* second intermediate in the aqueous cleavage of the Si-N bond of Si(NH2)2-NH in the ring Si(NH2)2NH(SiH2NH)2 (a cluster model of silicon nitride) by OH⁻, 3 further explicit waters, etchant at 1 mol/L, associative path; at this point: adduct: B3LYP-D4/C-PCM Si(central)–N(leaving) bond length 1.804 Å, new Si–O bond length 1.663 Å, angle between the newly formed bond and the leaving-group bond 95 °
* first transition state in the aqueous cleavage of the Si-N bond of Si(OH)3-NHSiH3 (a cluster model of silicon nitride) by F⁻ with NH4⁺, 3 further explicit waters, etchant at 1 mol/L, its parts already together, associative path; at this point: Si-F forms: B3LYP-D4/C-PCM Si(central)–N(leaving) bond length 1.738 Å, magnitude of the imaginary frequency ν‡ 126 cm^-1, internuclear distance of the nascent Si–F bond 2.182 Å, bond angle between the attacking and departing groups 79 °
* transition state 3 for aqueous-phase rupture of the Si–N bond by H2F3⁻ in a Si(NH2)3-N(SiH3)2 cluster representing silicon nitride, 3 further explicit waters, etchant at 1 mol/L, associative path; at this point: Si-N breaks: B3LYP-D4/C-PCM Si(central)–N(leaving) bond length 2.442 Å, magnitude of the imaginary frequency ν‡ 155 cm^-1
* transition state in the aqueous cleavage of the Si-N bond of Si(OH)3-NHBH2 (a cluster model of SiBN) by water (helped by H3PO4), 3 further explicit waters, etchant at 1 mol/L, direct path with no adduct; at this point: Si-O forms and Si-N breaks: B3LYP-D4/C-PCM Si(central)–N(leaving) bond length 1.913 Å, magnitude of the imaginary frequency ν‡ 123 cm^-1, internuclear distance of the nascent Si–O bond 2.403 Å, bond angle between the attacking and departing groups 173 °
* transition state 3 for aqueous-phase rupture of the Si–N bond by H3PO4 in a Si(NHSiH3)2F-NHSiH3 cluster representing silicon nitride, 3 further explicit waters, etchant at 1 mol/L, associative path; at this point: Si-N breaks: B3LYP-D4/C-PCM Si(central)–N(leaving) bond length 3.254 Å, magnitude of the imaginary frequency ν‡ 40 cm^-1
* the fifth transition state in the aqueous cleavage of the Si-N bond of Si(NH2)3-N(SiH3)2 (a cluster model of silicon nitride) by water (helped by NH3), 3 further explicit waters, etchant at 1 mol/L, associative path; at this point: Si-N breaks: B3LYP-D4/C-PCM Si(central)–N(leaving) bond length 2.344 Å, magnitude of the imaginary frequency ν‡ 136 cm^-1
* third transition state in the aqueous cleavage of the Si-N bond of Si(OSiH3)2(NH2)-NHSiH3 (a cluster model of silicon oxynitride) by H3PO4, 3 further explicit waters, etchant at 1 mol/L, associative path; at this point: Si-N breaks: B3LYP-D4/C-PCM Si(central)–N(leaving) bond length 2.647 Å, magnitude of the imaginary frequency ν‡ 100 cm^-1
* second transition state in the aqueous cleavage of the Si-N bond of Si(OH)3-NHSiF3 (a cluster model of silicon nitride) by HF with H3O⁺, 3 further explicit waters, etchant at 1 mol/L, its parts already together, associative path; at this point: H transfer: B3LYP-D4/C-PCM Si(central)–N(leaving) bond length 1.744 Å, magnitude of the imaginary frequency ν‡ 319 cm^-1
* fifth transition state in the aqueous cleavage of the Si-N bond of SiF3-NHSiH3 (a cluster model of silicon nitride) by acetic acid, 3 further explicit waters, etchant at 1 mol/L, associative path; at this point: Si-N breaks: B3LYP-D4/C-PCM Si(central)–N(leaving) bond length 3.135 Å, magnitude of the imaginary frequency ν‡ 66 cm^-1
* gaseous Si(NHtBu)4: PBE0-D3(BJ) Si-N bond distance, center to ligand 1.717 Å, partial charge on the central Si from IAO population analysis 1.48 e, Bader partial charge on the Si centre 3.17 e
* third intermediate in the aqueous cleavage of the Si-N bond of Si(SiH3)(NH2)2-NHSiH3 (a cluster model of silicon-rich nitride) by HF with H3O⁺, 3 further explicit waters, etchant at 1 mol/L, its parts already together, associative path; at this point: adduct: B3LYP-D4/C-PCM Si(central)–N(leaving) bond length 1.828 Å
* second intermediate in the aqueous cleavage of the Si-N bond of Si(NH2)3-NHSiH3 (a cluster model of silicon nitride) by NH2OH (by its O), 3 further explicit waters, etchant at 1 mol/L, associative path; at this point: adduct: B3LYP-D4/C-PCM Si(central)–N(leaving) bond length 1.852 Å, new Si–O bond length 1.757 Å, angle between the newly formed bond and the leaving-group bond 91 °